{"formula": "yttrium lutetium aluminum oxide (Y3LuAl2O9)", "sg": "P31m, no. 157", "xc": "GGA-PBE", "remark": "doubtful: the cell and its end members may not have kept one structure", "YLuO3–YAlO3 mixing energy (P3m1 endmembers as reference) [meV/atom]": -70.07}